Calculated properties

silver orthovanadate in C2/c
functional: DFT-HSE06
net moment: 0.00 μB/atom

Sc4SiS2 in R-3m
functional: DFT-r2SCAN
net moment: 0.21 μB/atom

Hf3Zr2N4 in C2/m
functional: DFT-r2SCAN
net moment: 0.00 μB/atom

KAgZrTe3 in Cmcm
functional: r2SCAN+rVV10
net moment: 0.00 μB/atom

K2CaP2O6 in R-3m
functional: DFT-r2SCAN
net moment: 0.00 μB/atom

Nb5Ga in Cmmm
functional: DFT-r2SCAN
net moment: 0.00 μB/atom

CsTe4 in P21/c
functional: DFT-r2SCAN
net moment: 0.00 μB/atom

YRuB2 in Pnma
functional: DFT-r2SCAN
net moment: 0.00 μB/atom

MgGa2SnN4 in Pc
functional: r2SCAN+rVV10
net moment: 0.00 μB/atom

olivine-type Ca2GeS4
functional: DFT-r2SCAN
net moment: 0.00 μB/atom

RbH3P2O6 in P-1
functional: r2SCAN+rVV10
net moment: 0.00 μB/atom

Mn3Co8Si5 in Pm-3m
functional: DFT-r2SCAN
net moment: 1.06 μB/atom

Cu2FeSnTe4 in I-42m
functional: DFT-r2SCAN
net moment: 0.00 μB/atom

TlScCr2O8 in P-3m1
functional: r2SCAN+U
net moment: 0.00 μB/atom

Ta2Cu in I4/mmm
functional: DFT-r2SCAN
net moment: 0.00 μB/atom

9R lithium in R-3m
functional: rev-vdW-DF2
net moment: 0.00 μB/atom

chalcopyrite cadmium silicon arsenide in I-42d
functional: DFT-r2SCAN
net moment: 0.00 μB/atom

Ru6Al5As in Immm
functional: DFT-r2SCAN
net moment: 0.00 μB/atom

K2CdGeS4 in I-42m
functional: DFT-r2SCAN
net moment: 0.00 μB/atom

Ag5Sn3 in Cmcm
functional: DFT-r2SCAN
net moment: 0.00 μB/atom

Bi12RuO20 in I23
functional: DFT-HSE06
net moment: 0.00 μB/atom

Li2PbGeS4 in I-42m
functional: r2SCAN+rVV10
net moment: 0.00 μB/atom

cubic double perovskite strontium aluminum tantalate
functional: DFT-HSE06
net moment: 0.00 μB/atom

ScAl3C3 in P63/mmc
functional: DFT-HSE06
net moment: 0.00 μB/atom